Calculated properties

surface reaction SiH2Cl2(ads) → SiH2Cl(ads) + Cl(ads) on Co/Si-terminated CoSi(100) with 13.7 Si adatoms per nm², periodic surface cell of 1.17 square nanometres by rev-vdW-DF2 → d(Si–Cl) at the transition state for the bond being cleaved 2.31 Å, imaginary frequency of the transition state (magnitude, rigid slab) 131 cm^-1, net charge on the adsorbate at the saddle point (Bader partitioning) -0.25 e, zero-point energy correction to the forward activation energy -0.03 eV
wurtzite OZn, Na_{Zn}–Ag_{Zn} complex, charge 0, spin 1, about Cs symmetry, nucleus: Zn with 4 O at 1.95 to 2.02 Å, 3.25 Å from the atom with the most spin, mean of 2 alike by HSE → quadrupole coupling constant of ⁶⁷Zn 13.0 MHz, η 0.34, Voronoi spin population of the atom 0.003 electrons, s contribution to the site's PAW-sphere spin magnetisation -0.002 electrons, site-projected net spin of p character (PAW sphere) -0.002 electrons, atomic d spin population ρd (PAW sphere) 0.008 electrons
HCHO(ad) → CH2(ad) + O(ad) on EtCp/Rh(111) (EtCp precoverage 1.9 × 10¹⁴ cm⁻²), periodic surface cell of 1.57 square nanometres by rev-vdW-DF2 (remark: not checked against measurements) → reaction energy E_rxn, non-interacting separate adsorbates -0.20 eV
gaseous SiH3I, name: iodosilane by binary-encounter-Bethe (BEB) theory on G0W0 levels//ωB97X-D3(BJ) (remark: this method missed its lab check) → σ_max (total electron-impact ionization) 10.2 Å²
Y_Ni substitutional defect in amorphous Ni50Ta50, average over sites by PBEsol on r2SCAN geometries (remark: not checked against measurements; a learned potential made the glass; only 2 sites gave a value) → energy of substitution with Y and Ni chemical potentials taken from the bulk elements 2.41 eV
gas-phase abstraction Ti(N(CH3)2)2Cl2 + SiH3 → Ti(N(CH3)2)2Cl + SiH3Cl by transition-state theory with Eckart tunneling on r2SCAN-D4//ωB97X-D3(BJ) (remark: not checked against measurements; overstated, as the saddle lies below the reactants) → common logarithm of the high-pressure limiting rate coefficient in cm³ molecule⁻¹ s⁻¹ at 100 °C -16.1, common logarithm of the high-pressure limiting rate coefficient in cm³ molecule⁻¹ s⁻¹ at 200 °C -15.8, common logarithm of the high-pressure limiting rate coefficient in cm³ molecule⁻¹ s⁻¹ at 300 °C -15.5, common logarithm of the high-pressure limiting rate coefficient in cm³ molecule⁻¹ s⁻¹ at 400 °C -15.3
the aqueous oxidation of the Si-Si bond of SiF-Si at a corner of a ten-atom cage cut from silicon and capped with H, as on a (111) face (a cluster model of silicon) by ClO⁻, 3 further explicit waters, etchant at 1 mol/L, multistep oxidation by LC-ωPBE-D3(BJ)/SMD//B3LYP-D4 (remark: this method missed its lab check; the vibrations don't confirm a saddle) → Gibbs energy of activation Δ‡G for TS1 measured from the isolated reactants (formation of the Si-O bond, 25 °C) 44.9 kJ/mol
bilayer of WSiGeN4 (N-Si-N-W-N-Ge-N from the bottom) sliding from AbBcBbA BaAcAaB to AbBcBbA CbBaBbC stacking, stacking listed bottom to top, anions in uppercase by HSE06-D3(BJ) on r2SCAN+rVV10 geometries (remark: not checked against measurements) → change in the electrostatic potential jump, upper minus lower vacuum 89.1 mV, out-of-plane 2D switchable polarisation (magnitude of ΔPz/2) 0.395 pC/m
hydroxylated rutile SnO2(110), with 4.7 terminal OH and 4.7 bridging OH per nm², Si atom (in Cl5Si2; bonded to 2 Cl and Si, and to O of the surface) of the adsorbed product of the step O-H* + Si2Cl6 → O-Si(SiCl3)Cl2* + HCl (SiCl3 = trichlorosilyl), coverage 0.78 per nm² by HSE06 ΔSCF on r2SCAN+rVV10 geometries (remark: not checked against measurements; the product may have lower forms) → Si 2p3/2 BE shift (reference: Si attached to Si and 3 Cl in Si2Cl6 vapor) -1.73 eV
ZrCl4/F-covered AlN(0001), 3 F per 4 top Al, intact molecule, surface coverage 1.00 nm^-2 by r2SCAN+rVV10 (remark: not checked against measurements; the slab has an unscreened polarization field; a bond of the surface opens) → adsorption energy, defined as E(adsorbate/surface) − E(surface) − E(free adsorbate) -3.45 eV
wurtzite GaN in P63mc, Ca on Ga's site next to Fe on Ga's site, charge -1, spin 5/2, about Cs symmetry, nucleus: Fe with 4 N at 1.89 to 2.00 Å, part of the defect and with the most spin by PBEsol on HSE06 geometries → Voronoi spin population of the atom 3.775 electrons
reaction Ti(CH3)2Cp2* → Ti(CH3)2(Cp)* + (Cp)* on Si-terminated C54-TiSi2(111) precovered with 8.8 Si per nm², periodic surface cell of 1.82 square nanometres by RPBE//rev-vdW-DF2 (remark: the search may have missed a lower arrangement of the layer) → transition-state energy relative to the gas-phase reactant 1.88 eV
Co(CO)4 on Si-terminated CoSi2(111) with 8.1 H atoms per nm² preadsorbed, periodic surface cell of 1.12 square nanometres by RPBE//rev-vdW-DF2 (remark: the same calculation in rev-vdW-DF2 missed its lab check on clean surfaces; the layer has a lower arrangement that the search missed) → energy of adsorption (negative = exothermic) -0.51 eV, adsorption energy difference from the bare surface (positive if weaker) 0.07 eV
a free-standing (110) film of 6 cation layers cut from tetragonal (P42/nmc) Hf0.5Zr0.5O2, indexed on a 3.6 × 3.6 × 5.2 Å cell, Hf and Zr in alternate planes, with 1 × (3 O replaced by 2 N) on each face per 26 Å² cell by LDA on r2SCAN+rVV10 geometries (remark: not checked against measurements; it may have no barrier to the lower form; only metastable) → γ_surf (mean of both faces, relative to the crystal and free NH3 and H2O at 0 K) 5.16 J/m², magnitude of the vacuum-level step across the film 1.51 eV
hydroxylated bixbyite In2O3(111) (3.4 bridging OH nm⁻²), reaction OH* + H2S → SH* + H2O (surface group's replacement), 1.78 nm² simulation cell by RPBE//r2SCAN+rVV10 (remark: not checked against measurements; the product isn't quite the equation's) → reaction energy from separated reactants to separated products -0.45 eV, product-complex energy relative to the separated reactants (products adsorbed, not yet desorbed) -0.29 eV, desorption energy of the gas-phase product -0.16 eV
N replacing O near the interface between an Al2O3 overlayer and Al0.25Ga0.75N(0001), 2.8 Å deep in a-Al2O3 on Ga-face Al0.25Ga0.75N (0001), interface 1, 4 Al neighbours by HSE (remark: one site in one model; includes a wider rearrangement of the stack; its depth differs with its charge; this method missed its lab check) → (+2/+1) charge transition level above the VBM of Al0.25Ga0.75N 0.74 eV, E_CBM(Al0.25Ga0.75N) − ε(+2/+1) 2.97 eV, +2/+1 CTL referenced to the VBM of amorphous Al2O3 1.19 eV, EC − Et (+2/+1, a-Al2O3) 4.25 eV, (+1/-1) charge transition level above the VBM of Al0.25Ga0.75N 1.58 eV, E_CBM(Al0.25Ga0.75N) − ε(+1/-1) 2.13 eV
4H-CSi, C_{i}–C_{i} complex, total magnetization (μB): 0 for q = +2, 1 for q = +1 by HSE (remark: such energies were too low in their lab check) → vertical photoluminescence energy for electron capture at charge +2 2.18 eV, vertical absorption energy for exciting a valence band electron to the defect at charge +2 0.96 eV
gaseous Sn(OH)(iPr-amd)⁻, doublet, anion of: (N,N'-diisopropylacetamidinato)(hydroxo)tin by ωB97X-D3(BJ) (remark: the ion is at best metastable) → R_Sn–O 2.126 Å, shortest centre–ligand Sn–N bond distance 2.216 Å, center-to-ligand d_max(Sn–N) 2.882 Å, θ(N–Sn–N) 51 °, smallest angle between Sn–N and Sn–O bonds at the same Sn atom 90 °, max. bond angle N-Sn-O 139 °
the gas-phase reaction In(iPr-amd) + H2O → In(OH) + HiPr-amd, iPr-amd: N,N'-diisopropylacetamidinato by PBE0-D3(BJ) (remark: not checked against measurements) → reaction entropy at 298 K and 1 bar 29 J/(mol K)
Hf(NH2)Br3* → Hf(NH2)Br2* + Br* on Hf/N-terminated HfN(100) by r2SCAN+rVV10//rev-vdW-DF2 (remark: this method puts whole depositions too far uphill) → reaction energy E_rxn, non-interacting separate adsorbates 0.59 eV
V_Si near the interface of HfO2 over SiO2 on Si(001), interface 1, upper Si (001) face/SiO2, 1.7 Å on the Si side, 4 Si coordination at the site, EF = EV of Si, vs. Si by r²SCAN (remark: one site in one model; includes a wider rearrangement of the stack; not converged with the cell's size; not checked against measurements) → formation energy of the defect with charge q = -2 4.71 eV
gas-phase dissociation Te(OH)(OtBu) → Te(OtBu) + OH by CCSD(T)//ωB97X-D3(BJ) (remark: not checked against measurements) → BDE at 0 K 2.91 eV
bare Ge(100), with buckled dimers (p(2×2)), surface Ge atom (bonded to 3 Ge, and to Cl of the adsorbate; 0.4 Å below the adsorbate-free surface's top heavy atom) beside reacted GeCl4 (split into Cl2Ge (on Ge) and 2 × Cl (on Ge)), coverage 0.78 per nm² by r2SCAN+rVV10 (remark: other products may be lower) → Ge-Ge bond length (min) 2.46 Å, longest Ge–Ge bond 2.60 Å, substrate–adsorbate bond distance d(Ge–Cl) 2.21 Å
dimerized Si(100) slab (2×1 reconstruction, one terminal H per dimer atom), band of the antisymmetric Si-O stretch of O bonded to C and Si (mixed with the O-C stretch of CH3 bonded to O; one mode per cell) at the reacting site after the step Si-H* + SiPh(OMe)3 → Si-SiPh(OMe)2* + MeOH, slab model with a cell area of 1.2 nm² by r2SCAN+rVV10 (remark: not checked against measurements; the product may have lower forms) → out-of-plane IR intensity per cell 12 km/mol
amorphous Al2O3 with 7.2 OH groups/nm², surface Al atom (bonded to 4 O, and to N of the adsorbate; 1.7 Å below the adsorbate-free surface's top heavy atom) beside intact adsorbed Mo(NtBu)2(NMe2)2, adsorbed at a surface density of 0.45 × 10¹⁴ per cm² by PBEsol ΔSCF on r2SCAN+rVV10 geometries (remark: its lab check passed, but had no case like this; one small patch, and a learned potential made the glass; the surface is metastable, as it has a lower form; at best metastable, as a reacted form is lower; a bond of the surface opens) → XPS chemical shift of Al 2p3/2 from the substrate component 0.35 eV
Al on Se's site in free-standing monolayer InSe by HSE (remark: such sites, shapes and spins missed their lab check) → net spin polarization N_↑ − N_↓ in the 0 charge state 1 μ_B, shortest Al–Se bond length, charge state 0 2.49 Å, Bader charge of Al for the defect in charge state 0 1.35 e, net spin polarization N_↑ − N_↓ in the -1 charge state 0.0 μ_B, shortest Al–Se bond length, charge state -1 2.50 Å, Bader charge of Al for the defect in charge state -1 1.55 e
non-crystalline In-Ga oxide of metal composition In:Ga = 1:2, O atom (of a hydroxyl; neighbours Ga at 1.91 Å (which has 5 O), Ga at 2.07 Å (5 O), In at 2.31 Å (6 O); H at 1.003 Å; 1.0 Å from the defect) at interstitial H (charge +1; as a hydroxyl; nearest metals Ga at 2.3 Å, Ga at 2.5 Å, Ga at 2.6 Å, In at 2.8 Å and In at 2.9 Å) by r2SCAN with half a core hole (remark: such values missed their lab check; a learned potential made the glass) → E_onset(with defect) − E_onset(without defect) for the same atom's O K-edge absorption 2.03 eV, O K-edge XAS centroid shift vs. the same atom in the defect-free structure 1.42 eV
reaction HI* → H* + I* on Ru(0001) precovered with 1.3 dmbd per nm², 1.59 nm² cell, dmbd: 2,3-dimethylbutadiene by harmonic transition-state theory on r2SCAN+rVV10//rev-vdW-DF2 (remark: the same calculation in rev-vdW-DF2 missed its lab check on clean surfaces' barriers) → 200 °C forward rate constant, log10(k/s⁻¹) 11.3, 300 °C forward rate constant, log10(k/s⁻¹) 11.6, 400 °C forward rate constant, log10(k/s⁻¹) 11.8, log10 of the reverse rate coefficient in s⁻¹ per surface site at 300 °C, for unit coverages of the reacting species -9.8
Co in Fm-3m, no. 225, freestanding 2.94-nm-thick (100)-oriented thin film, 17-layer slab at 300 K, current in the [001] direction by RPBE on rescaled PBEsol geometries (remark: not checked against measurements; a lower magnetic state may have been missed) → conductance per unit width in the ballistic limit 56.0 G₀/nm, ballistic Landauer conductance per cross-sectional area G/A 1.44 ×10¹⁵ S/m², ballistic conductance per unit area normalised by its bulk value 0.875, ratio of electrical conductivity to that of the bulk for a common constant relaxation time 0.865, majority-spin ballistic conductance fraction G_maj/(G_maj + G_min) 33 %
Cr at the Σ3 (110) twist grain boundary in bcc Mo, most stable site, one solute atom per 0.84 nm² by r²SCAN → shortest Cr-Mo distance from the solute 2.64 Å, net Bader charge of the Cr solute 0.26 e, magnetic moment of the Cr solute (Hirshfeld) 1.18 μ_B, Voronoi volume of the Cr solute 15.3 Å^3
fluorinated anatase-phase TiO2(001) with 4.7 nm⁻² terminal F, after adsorbing 0.8 nm⁻² of HF, removal of one surface atom as TiF4(g), in-plane supercell area: 1.28 nm2 by rev-vdW-DF2//r2SCAN+rVV10 (remark: not checked against measurements; a rebuilt layer, which a real surface needn't reach; an upper bound) → E_removal (easiest site found, any ligands from the surface) 3.82 eV
homogeneous gas-phase step Pt(2,4-pentanedionate)2 + CH3 ⟶ Pt(CH3C(O)CHC(CH2)O)(2,4-pentanedionate) + CH4, acac: acetylacetonate by PW6B95-D3(BJ)//ωB97X-D3(BJ) (remark: the same calculation in ωB97M-V missed its lab check on activation energies) → enthalpy barrier at 298 K with respect to the free reactants on the doublet potential energy surface 28.3 kJ/mol